Relaxed structures from a DFT study of Ti on Si's site near the interface of pseudomorphic Si0.75Ge0.25 on Si(001)

They can include metastable forms and reference structures, such as a clean host or a free molecule. Learned potentials proposed many of the starting structures, and made any amorphous part.

A periodic cell (Ge30Si209Ti, charge -1, net moment 1 μB), relaxed in r2SCAN:
240
Lattice="12.174 0 0 0 12.174 0 0 0 32.9198" pbc="T T T"
Si 7.919 0.601 0.69
Si 11.568 1.856 0.695
Si 3.043 3.034 0.714
Si 6.684 4.288 0.693
Ge 10.348 5.477 0.715
Si 1.835 6.686 0.712
Si 5.474 7.926 0.71
Ge 9.126 9.136 0.716
Ge 0.634 10.311 0.694
Si 4.274 11.567 0.716
Ge 0.019 0.027 2.087
Si 3.667 1.217 2.08
Ge 7.315 2.445 2.084
Si 10.976 3.637 2.105
Si 2.414 4.852 2.065
Si 6.109 6.109 2.059
Si 9.754 7.309 2.119
Si 1.235 8.482 2.109
Si 4.86 9.74 2.087
Si 8.477 10.98 2.087
Ge 4.254 5.498 3.443
Si 7.915 6.713 3.438
Si 1.872 0.61 3.463
Si 5.475 1.801 3.462
Si 9.169 3.035 3.472
Si 0.61 4.276 3.46
Si 11.584 7.893 3.471
Si 3.045 9.136 3.467
Si 6.673 10.356 3.457
Ge 10.312 11.569 3.493
Si 6.095 0.005 4.836
Si 3.617 7.321 4.844
Si 7.294 8.522 4.786
Si 10.975 9.707 4.82
Si 2.47 10.974 4.822
Si 9.731 1.249 4.883
Ge 1.223 2.433 4.863
Ge 4.876 3.628 4.879
Ge 8.537 4.88 4.851
Si 0.011 6.079 4.854
Si 7.898 0.65 6.21
Si 10.388 5.467 6.245
Si 1.827 6.684 6.225
Ge 5.485 7.888 6.207
Ge 9.132 9.09 6.191
Ge 0.62 10.36 6.21
Si 4.266 11.616 6.196
Si 11.549 1.821 6.257
Si 3.037 3.049 6.284
Si 6.715 4.256 6.263
Si 0 0.015 7.627
Si 3.663 1.222 7.617
Si 7.314 2.439 7.616
Si 10.977 3.646 7.619
Si 2.435 4.878 7.623
Si 6.087 6.056 7.625
Si 9.716 7.258 7.6
Si 1.212 8.502 7.58
Ge 4.886 9.792 7.598
Ge 8.55 10.992 7.6
Si 1.831 0.609 8.968
Si 5.484 1.857 8.977
Si 9.153 3.023 8.973
Si 0.617 4.266 8.995
Si 4.268 5.448 8.986
Si 7.914 6.654 8.97
Ge 11.541 7.927 8.979
Ge 3.013 9.142 8.999
Si 6.724 10.379 8.981
Si 10.383 11.577 9.024
Si 1.249 2.426 10.325
Si 8.518 4.83 10.322
Ge 7.329 8.533 10.345
Ge 6.12 0.032 10.378
Si 9.739 1.216 10.369
Si 4.874 3.645 10.373
Si 0.009 6.095 10.353
Ge 3.668 7.271 10.404
Si 10.959 9.762 10.412
Si 2.387 10.985 10.374
Ge 11.597 1.805 11.748
Si 3.029 3.032 11.714
Si 6.727 4.252 11.709
Ge 10.327 5.51 11.736
Si 7.954 0.633 11.791
Si 1.785 6.681 11.75
Si 5.531 7.887 11.76
Si 9.142 9.158 11.779
Si 0.618 10.341 11.774
Ge 4.228 11.578 11.773
Si 2.36 4.833 13.038
Si 3.61 1.252 13.146
Si 7.314 2.461 13.125
Si 6.197 6.083 13.061
Si 1.261 8.52 13.125
Ge 10.947 3.66 13.191
Si 9.717 7.34 13.153
Ge 4.893 9.7 13.182
Si 8.535 10.971 13.154
Si 0.017 12.139 13.164
Si 1.829 0.593 14.523
Ge 5.475 1.829 14.53
Si 9.08 3.07 14.541
Si 0.649 4.268 14.517
Ti 4.264 5.477 14.523
Si 7.922 6.7 14.528
Ge 11.577 7.953 14.511
Si 10.359 11.558 14.52
Si 3.032 9.114 14.562
Si 6.74 10.348 14.555
Ge 9.723 1.224 15.914
Ge 1.243 2.437 15.924
Si 8.51 4.884 15.918
Ge 0.035 6.082 15.936
Si 7.313 8.514 15.909
Si 10.953 9.773 15.927
Si 2.436 10.957 15.895
Si 6.092 12.147 15.919
Si 4.907 3.604 16.031
Si 3.637 7.381 16.015
Si 7.884 0.599 17.309
Si 11.568 1.834 17.314
Si 3.078 3.027 17.348
Si 6.727 4.253 17.329
Si 10.333 5.468 17.293
Si 5.495 7.947 17.312
Si 9.132 9.129 17.28
Si 0.615 10.359 17.281
Si 4.257 11.557 17.279
Si 1.847 6.727 17.354
Si 9.742 7.306 18.649
Si 0.006 0 18.658
Si 3.651 1.191 18.68
Si 7.332 2.434 18.684
Si 10.957 3.657 18.667
Si 2.448 4.872 18.675
Si 6.096 6.098 18.657
Si 1.2 8.542 18.682
Si 4.888 9.759 18.674
Si 8.519 10.95 18.657
Si 1.826 0.594 20.034
Si 5.487 1.825 20.023
Si 9.15 3.034 20.042
Si 0.615 4.266 20.021
Si 4.275 5.485 20.024
Si 7.918 6.703 20.017
Si 11.553 7.924 20.03
Si 3.048 9.14 20.019
Si 6.703 10.364 20.037
Si 10.35 11.563 20.014
Si 6.101 0.013 21.395
Si 9.756 1.21 21.393
Si 1.222 2.435 21.379
Si 4.878 3.655 21.38
Si 8.529 4.874 21.379
Si 0.001 6.092 21.38
Si 3.656 7.311 21.378
Si 7.308 8.526 21.384
Si 10.947 9.744 21.39
Si 2.436 10.95 21.395
Si 11.579 1.823 22.749
Si 3.049 3.047 22.737
Si 6.704 4.263 22.74
Si 10.353 5.481 22.741
Si 1.829 6.7 22.738
Si 5.481 7.917 22.74
Si 0.607 10.344 22.747
Si 4.267 11.57 22.744
Si 7.925 0.614 22.752
Si 9.127 9.137 22.751
Si 3.657 1.222 24.1
Si 7.314 2.441 24.104
Si 10.962 3.653 24.101
Si 2.438 4.872 24.096
Si 6.091 6.089 24.098
Si 9.742 7.306 24.102
Si 1.218 8.52 24.104
Si 4.875 9.742 24.101
Si 8.524 10.961 24.112
Si 0.008 12.172 24.108
Si 1.833 0.612 25.463
Si 5.484 1.829 25.458
Si 9.138 3.046 25.463
Si 0.614 4.264 25.459
Si 4.264 5.48 25.455
Si 7.917 6.696 25.46
Si 11.567 7.912 25.464
Si 3.047 9.134 25.457
Si 6.697 10.35 25.465
Si 10.353 11.568 25.466
Si 6.088 0.003 26.821
Si 9.744 1.221 26.825
Si 1.222 2.439 26.82
Si 4.873 3.654 26.816
Si 8.524 4.87 26.822
Si 0.002 6.087 26.823
Si 3.656 7.306 26.814
Si 7.31 8.522 26.819
Si 10.962 9.74 26.823
Si 2.441 10.96 26.819
Si 7.913 0.61 28.179
Si 11.572 1.832 28.183
Si 3.05 3.048 28.178
Si 6.696 4.26 28.179
Si 10.349 5.476 28.181
Si 1.832 6.7 28.176
Si 5.482 7.911 28.172
Si 9.135 9.133 28.18
Si 0.616 10.351 28.177
Si 4.263 11.569 28.182
Si 0.009 0.003 29.536
Si 3.656 1.223 29.541
Si 7.302 2.433 29.541
Si 10.96 3.655 29.547
Si 2.441 4.875 29.535
Si 6.083 6.085 29.535
Si 9.739 7.303 29.535
Si 1.226 8.526 29.536
Si 4.877 9.736 29.53
Si 8.525 10.961 29.539
Si 1.832 0.612 30.9
Si 5.478 1.829 30.908
Si 9.128 3.041 30.899
Si 0.621 4.267 30.898
Si 4.261 5.481 30.904
Si 7.907 6.697 30.89
Si 11.569 7.91 30.884
Si 3.059 9.127 30.895
Si 6.696 10.35 30.894
Si 10.356 11.575 30.892
Si 8.499 4.867 32.243
Si 7.28 8.516 32.247
Si 10.958 9.737 32.226
Si 2.477 10.962 32.244
Si 9.747 1.22 32.264
Si 1.225 2.44 32.26
Si 4.862 3.655 32.268
Si 0.024 6.1 32.25
Si 3.655 7.306 32.271
Si 6.091 12.172 32.262

A periodic cell (Ge30Si209Ti), relaxed in r2SCAN:
240
Lattice="12.174 0 0 0 12.174 0 0 0 32.9198" pbc="T T T"
Si 7.92 0.6 0.691
Si 11.569 1.855 0.696
Si 3.043 3.034 0.714
Si 6.685 4.288 0.694
Ge 10.349 5.476 0.716
Si 1.835 6.686 0.712
Si 5.475 7.927 0.71
Ge 9.127 9.136 0.716
Ge 0.634 10.31 0.694
Si 4.275 11.566 0.717
Ge 0.019 0.027 2.088
Si 3.666 1.217 2.081
Ge 7.315 2.445 2.084
Si 10.975 3.636 2.106
Si 2.413 4.852 2.064
Si 6.111 6.109 2.058
Si 9.755 7.309 2.119
Si 1.236 8.482 2.109
Si 4.861 9.74 2.088
Si 8.479 10.979 2.088
Ge 4.255 5.498 3.441
Si 7.916 6.712 3.438
Si 1.871 0.61 3.465
Si 5.475 1.8 3.462
Si 9.169 3.033 3.474
Si 0.609 4.276 3.461
Si 11.585 7.894 3.473
Si 3.045 9.136 3.467
Si 6.675 10.355 3.459
Ge 10.313 11.569 3.494
Si 6.095 0.005 4.837
Si 3.617 7.32 4.842
Si 7.297 8.52 4.788
Si 10.976 9.709 4.823
Si 2.47 10.974 4.822
Si 9.729 1.247 4.887
Ge 1.22 2.434 4.864
Ge 4.876 3.628 4.877
Ge 8.537 4.88 4.851
Si 0.01 6.079 4.855
Si 7.897 0.646 6.215
Si 10.387 5.467 6.247
Si 1.827 6.683 6.224
Ge 5.485 7.887 6.204
Ge 9.136 9.086 6.195
Ge 0.622 10.362 6.214
Si 4.267 11.616 6.197
Si 11.546 1.822 6.261
Si 3.037 3.049 6.282
Si 6.714 4.255 6.261
Si 0.001 0.019 7.631
Si 3.662 1.223 7.615
Si 7.312 2.44 7.615
Si 10.973 3.648 7.624
Si 2.434 4.878 7.621
Si 6.087 6.056 7.622
Si 9.72 7.255 7.606
Si 1.213 8.5 7.58
Ge 4.887 9.789 7.596
Ge 8.549 10.985 7.604
Si 1.834 0.614 8.973
Si 5.483 1.854 8.974
Si 9.146 3.024 8.978
Si 0.619 4.267 8.996
Si 4.267 5.447 8.983
Si 7.911 6.653 8.971
Ge 11.547 7.924 8.985
Ge 3.012 9.144 8.996
Si 6.72 10.371 8.986
Si 10.382 11.576 9.021
Si 1.247 2.432 10.333
Si 8.514 4.835 10.329
Ge 6.122 0.031 10.376
Si 9.738 1.214 10.366
Si 4.872 3.645 10.371
Si 0.013 6.088 10.361
Ge 3.667 7.27 10.401
Ge 7.328 8.525 10.354
Si 10.959 9.762 10.409
Si 2.385 10.984 10.372
Ge 11.594 1.8 11.745
Si 3.039 3.026 11.723
Si 6.72 4.238 11.715
Ge 10.327 5.51 11.736
Si 7.956 0.628 11.787
Si 1.792 6.69 11.76
Si 5.516 7.894 11.768
Si 9.144 9.16 11.778
Si 0.614 10.344 11.77
Ge 4.228 11.577 11.763
Si 2.351 4.828 13.049
Si 3.609 1.241 13.146
Si 7.322 2.452 13.125
Si 6.213 6.086 13.064
Si 9.723 7.344 13.146
Si 1.253 8.529 13.126
Ge 10.942 3.655 13.181
Ge 4.892 9.712 13.183
Si 8.537 10.971 13.154
Si 0.013 12.139 13.163
Si 1.825 0.589 14.521
Ge 5.481 1.812 14.521
Si 9.084 3.067 14.543
Si 0.632 4.259 14.525
Ti 4.268 5.485 14.521
Si 7.938 6.707 14.535
Ge 11.573 7.956 14.514
Si 10.359 11.558 14.521
Si 3.025 9.131 14.555
Si 6.742 10.352 14.552
Ge 9.723 1.221 15.915
Ge 1.232 2.428 15.924
Si 8.519 4.885 15.915
Ge 0.025 6.082 15.933
Si 7.32 8.522 15.909
Si 10.952 9.776 15.929
Si 2.432 10.963 15.903
Si 6.094 12.142 15.927
Si 4.907 3.592 16.02
Si 3.631 7.396 16.009
Si 7.886 0.598 17.311
Si 11.562 1.831 17.319
Si 3.065 3.032 17.338
Si 6.729 4.268 17.318
Si 10.333 5.468 17.299
Si 1.841 6.714 17.346
Si 5.505 7.943 17.304
Si 9.135 9.133 17.284
Si 0.612 10.361 17.283
Si 4.257 11.558 17.279
Si 0.004 0 18.662
Si 3.656 1.196 18.673
Si 7.323 2.436 18.674
Si 10.957 3.656 18.669
Si 2.449 4.871 18.676
Si 6.094 6.099 18.658
Si 9.742 7.308 18.651
Si 1.207 8.542 18.673
Si 4.883 9.756 18.668
Si 8.52 10.951 18.66
Si 1.827 0.601 20.029
Si 5.486 1.829 20.022
Si 9.143 3.039 20.036
Si 0.614 4.266 20.023
Si 4.274 5.485 20.027
Si 7.918 6.704 20.019
Si 11.558 7.92 20.025
Si 3.049 9.138 20.019
Si 6.702 10.358 20.033
Si 10.349 11.563 20.017
Si 6.098 0.01 21.389
Si 9.75 1.212 21.389
Si 1.222 2.436 21.381
Si 4.877 3.655 21.382
Si 8.527 4.875 21.38
Si 0.003 6.093 21.381
Si 3.656 7.311 21.381
Si 7.307 8.526 21.385
Si 10.952 9.742 21.386
Si 2.439 10.955 21.389
Si 7.923 0.612 22.748
Si 11.575 1.825 22.745
Si 3.048 3.048 22.738
Si 6.703 4.264 22.741
Si 10.353 5.481 22.74
Si 1.83 6.7 22.739
Si 5.481 7.917 22.742
Si 9.13 9.134 22.748
Si 0.61 10.346 22.743
Si 4.267 11.571 22.742
Si 0.007 0 24.104
Si 3.657 1.222 24.1
Si 7.313 2.439 24.103
Si 10.962 3.654 24.1
Si 2.438 4.873 24.098
Si 6.091 6.089 24.1
Si 9.744 7.306 24.102
Si 1.22 8.523 24.103
Si 4.875 9.743 24.101
Si 8.525 10.96 24.108
Si 1.832 0.613 25.461
Si 5.484 1.829 25.458
Si 9.137 3.046 25.462
Si 0.614 4.265 25.459
Si 4.265 5.48 25.457
Si 7.918 6.696 25.46
Si 11.568 7.914 25.462
Si 3.048 9.135 25.458
Si 6.698 10.35 25.464
Si 10.354 11.568 25.464
Si 6.089 0.003 26.82
Si 9.745 1.221 26.824
Si 1.223 2.44 26.82
Si 4.874 3.654 26.817
Si 8.525 4.869 26.821
Si 0.003 6.088 26.822
Si 3.656 7.307 26.814
Si 7.311 8.522 26.819
Si 10.962 9.741 26.822
Si 2.441 10.961 26.819
Si 7.914 0.61 28.179
Si 11.572 1.832 28.182
Si 3.05 3.047 28.178
Si 6.697 4.259 28.179
Si 10.35 5.476 28.18
Si 1.833 6.7 28.176
Si 5.483 7.911 28.172
Si 9.135 9.134 28.18
Si 0.617 10.351 28.177
Si 4.264 11.569 28.181
Si 0.01 0.004 29.536
Si 3.657 1.223 29.541
Si 7.304 2.433 29.541
Si 10.961 3.655 29.546
Si 2.442 4.875 29.535
Si 6.084 6.085 29.535
Si 9.739 7.303 29.534
Si 1.227 8.527 29.537
Si 4.878 9.737 29.53
Si 8.526 10.961 29.54
Si 1.833 0.612 30.9
Si 5.479 1.829 30.908
Si 9.129 3.041 30.899
Si 0.621 4.267 30.898
Si 4.261 5.481 30.904
Si 7.908 6.697 30.89
Si 11.569 7.91 30.884
Si 3.059 9.127 30.895
Si 6.697 10.35 30.894
Si 10.357 11.575 30.892
Si 8.5 4.868 32.243
Si 7.281 8.516 32.247
Si 10.959 9.737 32.226
Si 2.478 10.962 32.245
Si 9.748 1.22 32.264
Si 1.225 2.439 32.26
Si 4.862 3.655 32.269
Si 0.024 6.099 32.251
Si 3.655 7.306 32.271
Si 6.092 12.172 32.263

A periodic cell (Ge30Si209Ti, charge +1, net moment 1 μB), relaxed in r2SCAN:
240
Lattice="12.174 0 0 0 12.174 0 0 0 32.9198" pbc="T T T"
Si 7.917 0.593 0.689
Si 11.566 1.849 0.694
Si 3.041 3.027 0.713
Si 6.682 4.281 0.692
Ge 10.345 5.468 0.714
Si 1.832 6.679 0.708
Si 5.471 7.919 0.707
Ge 9.123 9.129 0.713
Ge 0.632 10.304 0.691
Si 4.273 11.559 0.715
Ge 0.015 0.02 2.087
Si 3.663 1.208 2.08
Ge 7.31 2.437 2.085
Si 10.969 3.628 2.106
Si 2.408 4.846 2.062
Si 6.105 6.103 2.057
Si 9.749 7.302 2.118
Si 1.231 8.475 2.106
Si 4.858 9.732 2.087
Si 8.474 10.972 2.088
Ge 4.254 5.484 3.441
Si 7.915 6.698 3.439
Si 1.871 0.594 3.464
Si 5.475 1.783 3.464
Si 9.167 3.018 3.475
Si 0.609 4.263 3.459
Si 11.585 7.879 3.47
Si 3.045 9.122 3.464
Si 6.676 10.34 3.46
Ge 10.314 11.554 3.494
Si 3.614 7.307 4.841
Si 7.297 8.506 4.793
Si 10.976 9.693 4.823
Si 2.468 10.957 4.823
Si 6.091 12.161 4.842
Si 9.725 1.231 4.889
Ge 1.219 2.42 4.861
Ge 4.873 3.614 4.877
Ge 8.533 4.866 4.853
Si 0.009 6.067 4.854
Si 7.897 0.619 6.221
Si 10.389 5.449 6.245
Si 1.829 6.664 6.226
Ge 5.485 7.866 6.205
Ge 9.143 9.065 6.201
Ge 0.626 10.335 6.217
Si 4.266 11.589 6.202
Si 11.55 1.801 6.256
Si 3.038 3.028 6.282
Si 6.714 4.233 6.263
Si 3.659 1.2 7.615
Si 7.311 2.417 7.618
Si 10.975 3.629 7.618
Si 2.433 4.859 7.621
Si 6.085 6.037 7.623
Si 9.729 7.235 7.614
Si 1.218 8.476 7.591
Ge 4.882 9.762 7.607
Ge 8.546 10.958 7.617
Si 12.17 12.167 7.625
Si 1.831 0.578 8.965
Si 5.483 1.822 8.976
Si 9.155 2.997 8.97
Si 0.62 4.241 8.995
Si 4.27 5.419 8.985
Si 7.915 6.63 8.968
Ge 11.563 7.893 9.005
Ge 3.019 9.108 9.02
Si 6.717 10.335 9
Si 10.387 11.551 9.027
Si 1.232 2.395 10.317
Si 8.527 4.813 10.312
Ge 6.116 -0.001 10.384
Si 9.733 1.192 10.367
Si 4.871 3.618 10.368
Si 0.028 6.051 10.384
Ge 3.677 7.227 10.432
Ge 7.333 8.488 10.373
Si 10.966 9.74 10.417
Si 2.383 10.96 10.379
Ge 11.591 1.774 11.748
Si 3.036 2.955 11.692
Si 6.742 4.195 11.687
Ge 10.325 5.492 11.739
Si 7.952 0.609 11.789
Si 1.816 6.614 11.811
Si 5.541 7.821 11.813
Si 9.15 9.149 11.785
Si 0.626 10.311 11.784
Ge 4.229 11.534 11.777
Si 7.297 2.43 13.125
Si 2.314 4.676 13.08
Si 6.307 5.995 13.1
Si 9.743 7.343 13.146
Si 1.274 8.491 13.146
Si 3.613 1.209 13.151
Ge 10.907 3.63 13.177
Ge 4.899 9.669 13.203
Si 8.531 10.963 13.156
Si 0.011 12.114 13.168
Ti 4.087 6.002 14.148
Si 1.826 0.561 14.523
Ge 5.424 1.94 14.535
Si 9.053 3.071 14.54
Si 0.578 4.22 14.543
Ge 11.583 7.951 14.524
Si 10.351 11.558 14.524
Si 7.975 6.737 14.553
Si 3.05 9.058 14.599
Si 6.728 10.395 14.56
Si 4.766 3.967 15.738
Si 6.059 0.05 15.904
Ge 9.705 1.231 15.911
Ge 1.225 2.409 15.934
Si 8.5 4.899 15.921
Ge 0.01 6.074 15.938
Si 7.31 8.559 15.912
Si 10.947 9.78 15.931
Si 2.437 10.935 15.914
Si 3.646 7.345 16.153
Si 3.103 3.136 17.23
Si 6.616 4.324 17.211
Si 7.86 0.626 17.299
Si 11.545 1.838 17.318
Si 10.315 5.476 17.304
Si 9.128 9.153 17.288
Si 0.603 10.37 17.287
Si 4.254 11.592 17.272
Si 1.791 6.723 17.392
Si 5.528 7.991 17.351
Si 3.654 1.282 18.602
Si 7.257 2.498 18.602
Si 12.165 0.018 18.658
Si 10.938 3.668 18.666
Si 2.427 4.874 18.676
Si 6.088 6.115 18.655
Si 9.727 7.324 18.652
Si 1.179 8.569 18.693
Si 4.876 9.807 18.682
Si 8.503 10.981 18.652
Si 1.834 0.653 19.984
Si 5.469 1.859 19.995
Si 9.092 3.068 19.992
Si 0.595 4.276 20.024
Si 4.259 5.507 20.016
Si 7.908 6.718 20.02
Si 11.535 7.941 20.035
Si 3.04 9.163 20.017
Si 6.699 10.389 20.041
Si 10.335 11.584 20.011
Si 6.083 0.047 21.378
Si 9.716 1.245 21.36
Si 1.207 2.453 21.374
Si 4.862 3.677 21.37
Si 8.512 4.889 21.374
Si 12.163 6.109 21.378
Si 3.643 7.332 21.375
Si 7.294 8.545 21.381
Si 10.93 9.768 21.388
Si 2.431 11 21.361
Si 7.909 0.635 22.74
Si 11.55 1.844 22.724
Si 3.037 3.065 22.73
Si 6.689 4.278 22.734
Si 10.341 5.493 22.735
Si 1.819 6.718 22.732
Si 5.47 7.933 22.736
Si 9.115 9.151 22.748
Si 0.603 10.377 22.723
Si 4.257 11.594 22.729
Si 12.159 0.022 24.09
Si 3.643 1.241 24.093
Si 7.299 2.458 24.099
Si 10.95 3.668 24.094
Si 2.426 4.89 24.091
Si 6.079 6.105 24.094
Si 9.73 7.32 24.096
Si 1.209 8.549 24.087
Si 4.861 9.764 24.089
Si 8.507 10.98 24.101
Si 1.817 0.627 25.449
Si 11.561 7.929 25.45
Si 3.038 9.15 25.448
Si 5.473 1.84 25.453
Si 9.128 3.057 25.457
Si 0.605 4.276 25.452
Si 4.256 5.492 25.451
Si 7.908 6.707 25.455
Si 6.685 10.364 25.457
Si 10.341 11.58 25.456
Si 6.076 0.015 26.816
Si 9.733 1.232 26.819
Si 1.212 2.452 26.814
Si 4.863 3.666 26.812
Si 8.514 4.881 26.817
Si 12.168 6.103 26.812
Si 3.645 7.321 26.806
Si 7.299 8.535 26.811
Si 10.95 9.753 26.814
Si 2.426 10.975 26.809
Si 7.906 0.616 28.174
Si 11.565 1.838 28.177
Si 3.043 3.053 28.173
Si 6.69 4.265 28.175
Si 10.345 5.484 28.173
Si 1.825 6.707 28.169
Si 5.475 7.918 28.166
Si 9.127 9.14 28.173
Si 0.607 10.358 28.17
Si 4.253 11.576 28.174
Si 0.001 0.009 29.532
Si 3.647 1.229 29.537
Si 7.295 2.439 29.537
Si 10.953 3.662 29.541
Si 2.433 4.881 29.53
Si 6.074 6.092 29.53
Si 9.73 7.309 29.529
Si 1.217 8.533 29.53
Si 4.867 9.744 29.524
Si 8.517 10.966 29.535
Si 1.827 0.612 30.897
Si 5.474 1.828 30.904
Si 9.124 3.041 30.895
Si 0.616 4.266 30.893
Si 4.256 5.481 30.899
Si 7.902 6.697 30.886
Si 11.564 7.91 30.88
Si 3.053 9.127 30.89
Si 6.69 10.35 30.889
Si 10.351 11.575 30.888
Si 8.493 4.867 32.24
Si 0.017 6.098 32.247
Si 7.273 8.516 32.243
Si 10.951 9.737 32.223
Si 2.471 10.962 32.242
Si 9.741 1.22 32.261
Si 1.219 2.44 32.258
Si 4.855 3.655 32.266
Si 3.648 7.305 32.267
Si 6.086 12.172 32.26
